Calculated properties

Compound, Symmetry, Functional, Remark, Formation energy referenced to the Pnma phases of CoB and NiB [meV/atom]
CoNiB2, Pmc21, rev-vdW-DF2, doubtful: it includes the strain energy of another functional's geometry, 11.24